DFT results

1. triclinic Ge<sub>2</sub>Sn<sub>3</sub>SiC<sub>6</sub> [P1]: PBEsol (remark: doubtful: the cell and its end members may not have kept one structure) mixing energy relative to GeSi<sub>2</sub>C<sub>3</sub> and GeSn<sub>2</sub>C<sub>3</sub> in the Cm structure 81.12 meV atom⁻¹
2. triclinic Ge<sub>2</sub>SnSi<sub>3</sub>C<sub>6</sub> [P1]: PBEsol (remark: doubtful: the cell and its end members may not have kept one structure) mixing energy relative to GeSi<sub>2</sub>C<sub>3</sub> and GeSn<sub>2</sub>C<sub>3</sub> in the Cm structure 61.31 meV atom⁻¹